Computed values

Crystal  System  Theory  Remark  Formation energy ΔEf with the Fermi level at the center of the bandgap [eV]  Favored charge state for the Fermi level at the gap center [e]  Energy of formation for net charge +1 with the electron chemical potential at the VBM [eV]
cubic BN  potassium interstitial defect (Kᵢ), with the pure elements as reservoirs  HSE06 hybrid DFT  a lower state may be missing; not converged with the cell's size; not checked against measurements  23.12  1  20.23